Simulation summary

BaAg2Te2 (space group Pnma), S substituting for Te (site 2 of 2), 1 in 16 by r²SCAN+D3(BJ)+SOC → calculated largest spacing between adjacent energy levels near the Fermi level 0.896 eV, calculated electronic gap between occupied and empty levels 0.896 eV
GaN, (110) film, about 8 Å thick, with Sc for the outermost Ga by PBEsol+SOC → valence band maximum below the vacuum level 3.1 eV